Crystal; Space group; Case; Theory; Volume [Å³/atom]
ZrS3; P21/m; +3% uniaxial strain along [010]; DFT-LDA; 19.7
SiGe; R-3m; +1% biaxial strain in the (11-20) plane; PET-OMat-S (machine-learned potential); 22.4